Crystal & Symmetry & Functional & Result \\
\hline
SrPt2Zn2 & I4/mmm, tetragonal & DFT (r2SCAN) & electron occupation of the 5d subshell per platinum atom 9.4; mean energy of the filled platinum 5d states measured from the Fermi level -3.35 eV; electron occupation of the 3d subshell per zinc atom 10; mean energy of the filled zinc 3d states measured from the Fermi level -7.56 eV \\
SrAu7In2Si2 & C2/m & DFT (r2SCAN) & electron occupation of the 3p subshell per silicon atom 3.2; mean energy of the filled silicon 3p states measured from the Fermi level -4.43 eV \\
Ta3SnC2 & P63/mmc & DFT (r2SCAN) & electron occupation of the 5d subshell per tantalum atom 3.9; mean energy of the filled tantalum 5d states measured from the Fermi level -4.17 eV; electron occupation of the 5s subshell per tin atom 1.4; mean energy of the filled tin 5s states measured from the Fermi level -8.48 eV; electron occupation of the 5p subshell per tin atom 2.7; mean energy of the filled tin 5p states measured from the Fermi level -4.58 eV \\
FeCo5Ge3 & P63/mcm, hexagonal & DFT (r2SCAN) & electron occupation of the 4p subshell per germanium atom 3.1; mean energy of the filled germanium 4p states measured from the Fermi level -4.73 eV \\
C22H25NO5S & P1, triclinic & r²SCAN+rVV10 & electron occupation of the 2p subshell per nitrogen atom 3.8; VBM-referenced center of mass of the occupied N 2p partial DOS -5.31 eV; electron occupation of the 3p subshell per sulfur atom 3.9; VBM-referenced center of mass of the occupied S 3p partial DOS -2.63 eV \\
V13Al3 & Amm2, orthorhombic & DFT (r2SCAN) & electron occupation of the 3d subshell per vanadium atom 3.9; mean energy of the filled vanadium 3d states measured from the Fermi level -1.72 eV; electron occupation of the 3p subshell per aluminum atom 2.7; mean energy of the filled aluminum 3p states measured from the Fermi level -2.85 eV \\
Ba8Ag2As & Cm, monoclinic & DFT (r2SCAN) & electron occupation of the 5p subshell per barium atom 6.0; mean energy of the filled barium 5p states measured from the Fermi level -14.68 eV; electron occupation of the 4d subshell per silver atom 9.9; mean energy of the filled silver 4d states measured from the Fermi level -4.89 eV; electron occupation of the 4s subshell per arsenic atom 1.9; mean energy of the filled arsenic 4s states measured from the Fermi level -10.09 eV \\
Li7Sr2CuN4 & Imm2, orthorhombic & DFT (r2SCAN) & electron occupation of the 3d subshell per copper atom 9.6; VBM-referenced center of mass of the occupied Cu 3d partial DOS -2.84 eV; electron occupation of the 2p subshell per nitrogen atom 4.8; VBM-referenced center of mass of the occupied N 2p partial DOS -1.63 eV \\
LaAgGa & C2/m, monoclinic & DFT (r2SCAN) & electron occupation of the 5d subshell per lanthanum atom 2.1; mean energy of the filled lanthanum 5d states measured from the Fermi level -2.04 eV; electron occupation of the 4f subshell per lanthanum atom 0.2; mean energy of the filled lanthanum 4f states measured from the Fermi level -1.53 eV; electron occupation of the 4d subshell per silver atom 9.7; mean energy of the filled silver 4d states measured from the Fermi level -5.07 eV \\
Ba3Au2Bi2 & C2/m, monoclinic & r²SCAN+rVV10 & electron occupation of the 6p subshell per bismuth atom 4.4; mean energy of the filled bismuth 6p states measured from the Fermi level -2.00 eV \\
Ce2NiPuS5 & Cmc21, orthorhombic & DFT (r2SCAN) & electron occupation of the 5f subshell per plutonium atom 5.3; mean energy of the filled plutonium 5f states measured from the Fermi level -1.12 eV; electron occupation of the 3p subshell per sulfur atom 4.5; mean energy of the filled sulfur 3p states measured from the Fermi level -3.68 eV \\
Cr2AlB6 & P6/mmm, hexagonal & DFT (r2SCAN) & electron occupation of the 3d subshell per chromium atom 5.1; mean energy of the filled chromium 3d states measured from the Fermi level -2.91 eV; electron occupation of the 3p subshell per aluminum atom 1.4; mean energy of the filled aluminum 3p states measured from the Fermi level -9.13 eV; electron occupation of the 2p subshell per boron atom 2.7; mean energy of the filled boron 2p states measured from the Fermi level -6.15 eV \\
LaBS3 & C2/m, monoclinic & DFT (r2SCAN) & electron occupation of the 5d subshell per lanthanum atom 1.6; electron occupation of the 4f subshell per lanthanum atom 0.2; VBM-referenced center of mass of the occupied La 4f partial DOS -1.51 eV; electron occupation of the 2p subshell per boron atom 2.3; electron occupation of the 3p subshell per sulfur atom 4.5; VBM-referenced center of mass of the occupied S 3p partial DOS -2.61 eV \\
KLuCoO3 & Cmcm, orthorhombic & r²SCAN+U & electron occupation of the 3p subshell per potassium atom 6.0; VBM-referenced center of mass of the occupied K 3p partial DOS -13.45 eV; electron occupation of the 5d subshell per lutetium atom 1.3; VBM-referenced center of mass of the occupied Lu 5d partial DOS -3.43 eV; electron occupation of the 4f subshell per lutetium atom 14; VBM-referenced center of mass of the occupied Lu 4f partial DOS -2.63 eV \\
KEuGe2O6 & C2/c, monoclinic & DFT (r2SCAN) & electron occupation of the 4s subshell per germanium atom 0.6; VBM-referenced center of mass of the occupied Ge 4s partial DOS -7.25 eV; electron occupation of the 4p subshell per germanium atom 1.0; VBM-referenced center of mass of the occupied Ge 4p partial DOS -4.14 eV; electron occupation of the 2p subshell per oxygen atom 5.0; VBM-referenced center of mass of the occupied O 2p partial DOS -2.40 eV \\
Ac3Cu2CoO9 & P-3m1 & r²SCAN+U & electron occupation of the 5f subshell per actinium atom 0.4; mean energy of the filled actinium 5f states measured from the Fermi level -3.11 eV; electron occupation of the 2p subshell per oxygen atom 4.8; mean energy of the filled oxygen 2p states measured from the Fermi level -3.04 eV \\
K2AgRhF6 & Fm-3m, cubic & DFT (r2SCAN) & electron occupation of the 3p subshell per potassium atom 6.0; VBM-referenced center of mass of the occupied K 3p partial DOS -12.74 eV; electron occupation of the 4d subshell per silver atom 9.9; VBM-referenced center of mass of the occupied Ag 4d partial DOS -1.30 eV; electron occupation of the 4d subshell per rhodium atom 7.1; VBM-referenced center of mass of the occupied Rh 4d partial DOS -1.66 eV \\
In2Ga6Al & Cmmm, orthorhombic & DFT (r2SCAN) & electron occupation of the 4p subshell per gallium atom 1.9; mean energy of the filled gallium 4p states measured from the Fermi level -3.75 eV; electron occupation of the 3p subshell per aluminum atom 2.0; mean energy of the filled aluminum 3p states measured from the Fermi level -5.05 eV \\
C3H4N4 & P-1, triclinic & r²SCAN+rVV10 & electron occupation of the 2p subshell per carbon atom 2.3; VBM-referenced center of mass of the occupied C 2p partial DOS -5.81 eV; electron occupation of the 1s subshell per hydrogen atom 0.6; VBM-referenced center of mass of the occupied H 1s partial DOS -6.94 eV; electron occupation of the 2p subshell per nitrogen atom 3.5; VBM-referenced center of mass of the occupied N 2p partial DOS -4.53 eV \\
Y3Co2 & Pnnm & DFT (r2SCAN) & electron occupation of the 4d subshell per yttrium atom 2.1; mean energy of the filled yttrium 4d states measured from the Fermi level -1.60 eV; electron occupation of the 3d subshell per cobalt atom 7.9; mean energy of the filled cobalt 3d states measured from the Fermi level -2.03 eV \\
barium titanium sulfide & Cmc21, orthorhombic & DFT (r2SCAN) & electron occupation of the 5p subshell per barium atom 6.0; VBM-referenced center of mass of the occupied Ba 5p partial DOS -12.88 eV; electron occupation of the 3d subshell per titanium atom 2.7; electron occupation of the 3p subshell per sulfur atom 4.9; VBM-referenced center of mass of the occupied S 3p partial DOS -2.51 eV \\
CuTiSn2S5 & Cmc21, orthorhombic & r²SCAN+rVV10 & electron occupation of the 5p subshell per tin atom 1.7; electron occupation of the 3p subshell per sulfur atom 4.6; mean energy of the filled sulfur 3p states measured from the Fermi level -3.32 eV \\
Ba3CdPtO6 & R-3c, rhombohedral & DFT (r2SCAN) & electron occupation of the 5p subshell per barium atom 5.9; VBM-referenced center of mass of the occupied Ba 5p partial DOS -11.45 eV; electron occupation of the 4d subshell per cadmium atom 9.9; VBM-referenced center of mass of the occupied Cd 4d partial DOS -7.36 eV; electron occupation of the 5d subshell per platinum atom 7.7; VBM-referenced center of mass of the occupied Pt 5d partial DOS -3.58 eV \\
MnTiTe4 & P2/m, monoclinic & r²SCAN+rVV10 & electron occupation of the 5p subshell per tellurium atom 4.4; mean energy of the filled tellurium 5p states measured from the Fermi level -2.70 eV \\